Crystal; Space group; Theory; Result
MnScB4; P6/mmm; DFT-r2SCAN; "nearest neighbours (B–B) 1.77 Å; nearest neighbours (Mn–B) 2.32 Å; nearest neighbours (Sc–B) 2.49 Å"
PtPd6Ge; Cmmm; DFT-r2SCAN; "plasma frequency 3.91 eV; rms Fermi velocity 3.13 ×10⁵ m/s; resistivity times mean free path 12.0 ×10⁻¹⁶ Ω m²; lowest plasma frequency 3.66 eV; highest plasma frequency 4.05 eV; resistivity times mean free path along best axis 10.4 ×10⁻¹⁶ Ω m²"
OsK2O3; P6_3/m; DFT-r2SCAN; "electron density of states mass 34 m_e; effective density of conduction states at 300 K 5.1e+21 per cm³; distance to the next conduction band of its spin 0.00 eV; hole density of states mass 42 m_e; effective density of valence states at 300 K 6.8e+21 per cm³; distance to the next valence band of its spin 0.00 eV"
Mg4P6N12Te; I-43m; GW (G₀W₀@r2SCAN); "calculated least direct gap 7.01 eV; quasiparticle weight at valence top 0.81; quasiparticle weight at conduction bottom 0.84; calculated band gap with spin-orbit coupling 6.87 eV; calculated least direct gap with spin-orbit coupling 6.87 eV"
HfZr4Zn3; P4/mmm; DFT-r2SCAN; "permittivity at 633 nm (ε1) 2.3; permittivity at 633 nm (ε2) 26"
AgNpO2(SeO3); P21/c; r2SCAN+U; sizes of spin moments (with spin-orbit coupling, Np) 1.52 μB
OsCuF6; P-1; r2SCAN+U; "calculated least direct gap 0.36 eV; calculated band gap with spin-orbit coupling 0.42 eV"
Ag2UO10P2; C2/m; DFT-r2SCAN; "electrons per atom (filled shells, Ag 4d) 9.4; band centre from the valence band top (filled shells, Ag 4d) -2.86 eV; electrons per atom (filled shells, U 6d) 1.6; band centre from the valence band top (filled shells, U 6d) -4.01 eV; electrons per atom (filled shells, U 5f) 2.5; band centre from the valence band top (filled shells, U 5f) -2.21 eV"
EuAmZrVO6; Cm; DFT-HSE06; calculated band gap 0.28 eV
RuZrSc3; C2/m; DFT-r2SCAN; "elastic constant (C44) 42.6 GPa; elastic constant (C55) 38.9 GPa; elastic constant (C66) 37.3 GPa; elastic constant (C15) 14.0 GPa; elastic constant (C25) -3.2 GPa; elastic constant (C35) -4.2 GPa"
AgPb2MnCl8; P2/m; r2SCAN+U+rVV10; "nearest neighbours (Ag–Cl) 2.48 Å; nearest neighbours (Mn–Cl) 2.48 Å; nearest neighbours (Pb–Cl) 2.82 Å"
Eu3U2O10; C2/m; DFT-r2SCAN; states at Fermi level with spin-orbit coupling 0.76 per eV per atom
U2Cu2As3O; P4/nmm; DFT-r2SCAN; states at Fermi level with spin-orbit coupling 0.40 per eV per atom
ClO2NbF6; Pmmn; r2SCAN+rVV10; "electrons per atom (filled shells, F 2p) 5.5; band centre from the valence band top (filled shells, F 2p) -1.38 eV"
NiPS4; P-1; r2SCAN+rVV10; "mean Bader basin volume (Ni) 14.7 Å³; mean Bader basin volume (P) 10.3 Å³; mean Bader basin volume (S) 29.1 Å³"
Cu6As; R-3m; DFT-r2SCAN; "colour CIELAB (L*) 81; colour CIELAB (a*) -2; colour CIELAB (b*) 1; colour CIELAB (C*) 2"